Computed values

According to LDA, a neutral phosphorus-on-aluminum antisite defect (site 2 of 2) in Al4Ga3P7 in R3, no. 146 (relative to the pure elements, supercell of 28 atoms) (remark: doubtful: it includes the strain energy of another functional's geometry) has an E_f of 3.05 eV.

At the mTASK level, a neutral missing zinc atom in InZnAg5 in P4/mmm, no. 123 (28-atom supercell) shows a D(E) averaged from about 0.4 eV below to about 0.4 eV above E_F of 0.291 states/eV per atom.

At the PBEsol+DMFT level, Ni2CaP2O8 in R-3, no. 148 shows a max. long-lived d moment (PM state) of 1.874 Bohr magnetons and a largest instantaneous d-shell magnetic moment of 1.907 Bohr magnetons.

At the mBEEF level, NiPt3Zr2Si4 in P-4m2, no. 115 shows a D(E) averaged from about 0.4 eV below to about 0.4 eV above E_F of 0.352 states/eV per atom.

At the PBEsol level, selenium at the chlorine position (site 1 of 2) in MnPbNa2Cl6 in R3, no. 146 (1 in every 24 substituted) shows a ΔE_sub of 2.23 eV.

At the rev-vdW-DF2 level, FeVO4 in I-4m2 shows a calculated largest E_g near the Fermi energy of 1.036 eV and a calculated energy of the lowest unoccupied state relative to the highest occupied state of 1.036 eV. Experiment gives FeVO4 (P-1) an optical gap of 2.1 eV.

At the HSE06 level, Cu2Sb3 in R-3c shows a D(E) averaged from about 0.2 eV below to about 0.2 eV above E_F of 0.305 states/eV per atom.

According to r2SCAN, silver at the indium position in InRuLa3 in R3c, no. 161 (1 in every 6 substituted) has an a of 8.197 Å, a unit-cell parameter c of 15.58 Å, a d_avg (doped site to nearest atom) of 3.016 Å and a change in average atomic volume of -0.882 %.

According to r2SCAN+D3(BJ), a two-dimensional crystal of SnHfSe4 in P21/m, no. 11 (2 layers thick) has a cleavage energy of 0.32 J/m^2.

According to r2SCAN, the (100) facet of Ag2Au8Sc in C2/m, no. 12 (14.3 Å thick) has an E_vac − E_F of 4.31 eV.

At the BEEF-vdW level, arsenic at the tin position in Sn3Y5 in P63/mcm, no. 193 (1 in every 12 substituted) (remark: doubtful: it includes the strain energy of another functional's geometry) shows a ΔE_sub of -0.82 eV.

At the r2SCAN level, a neutral nitrogen-on-phosphorus antisite defect in Al3GaN3P in Amm2, no. 38 (relative to the pure elements, supercell of 64 atoms) shows an E_f of -3.08 eV.

At the PBEsol level, RuKS3 in R-3m, no. 166 shows a mean atomic volume of 22.2 Å3/atom.

At the r2SCAN level, a neutral Ca vacancy in Ca2GaBi4 in I4/mmm (28-atom cell) shows a mean outward NN displacement Δr around the defect of -0.166 Å and a maximum host-atom displacement of 0.377 Å.

At the PBEsol level, the (110) facet of RhKCs2F6 in Fm-3m, no. 225 (12.7 Å thick) shows an ionisation energy of 4.40 eV.

According to LDA, the (010) surface of Pb2FeBiO6 in C2/m (8.5 Å film) (remark: not the ground state) has a net spin moment of 0.36 μ_B/atom.